Computed values

According to PBE0@PBE, Y3Na3Se5S (Cm) (under an applied pressure of 2 GPa) has a computed band gap of 3.49 eV.
According to r²SCAN, NaMn3Ru4O12 (Im-3) has a largest spin moment on one atom of 3.860 μB.